DFT results

crystal & symmetry & system & method & E_vac − E_VBM [eV] \\
\hline
K2MnH6 & Fm-3m & (110) surface, 5.7 Å film & GGA-PBEsol & 5.31 \\
ordered Cd0.8Hg0.2Se0.4Te0.6(010) surface & R3m & 6.7 Å film & SG4 & 5.19 \\
In6PSb5(100) surface & C2 & 6.8 Å film & r²SCAN & 4.94 \\
ordered Sn0.5Ge0.25Si0.25(010) surface & Pm & 14.8 Å film, hydrogen-capped & N12 & 4.21 \\
InGa3N2Sb2 & R3m & (11-20) surface, 9.5 Å film & HSE & 4.52 \\
FeSeS(010) surface & P21/c & 13.8 Å film & GGA-PBEsol & 5.01 \\
TlI3 & Pnma & (001) surface, 4.8 Å film & HSE12 & 6.85 \\
ordered Cd0.6Zn0.4S0.6Te0.4(010) surface & Cm & 4.2 Å film & HSE & 6.31 \\
Mg2ZnTe3(010) surface & Cc & 20.1 Å film & r²SCAN & 5.93 \\
Hf2CN4 & P-3m1 & (11-20) surface, 8.8 Å film & HSE & 5.57 \\
InAl3P2As2 & Cm & (010) surface, 6.0 Å film & LDA & 5.51 \\
ordered Ge0.25Si0.75(110) surface & I-42d & 3.9 Å film, hydrogen-capped & GGA-PBEsol & 5.02 \\
Ba2SeH2(10-11) surface & P-3m1 & 6.9 Å film & r²SCAN & 3.72 \\
antifluorite lithium oxide(110) surface & - & 8.1 Å film & SCAN & 5.16 \\
BaCaPb(100) surface & P4/nmm & 10.5 Å film & r2SCAN+rVV10 & 2.72 \\
Ga2BAs3(100) surface & I-4m2 & 9.4 Å film & r²SCAN & 4.76 \\